CaIrGaAl (space group R3m), (11-20) surface, 8.5 Å film by BEEF-vdW => vacuum work function 4.21 eV
hexagonal Mg2RhGa (space group P63/mmc, hexagonal), neutral rhodium interstitial (Rh_i), 32-atom cell by r²SCAN => density of electronic states g(E) within roughly 0.4 eV on either side of the Fermi level 0.399 states/eV per atom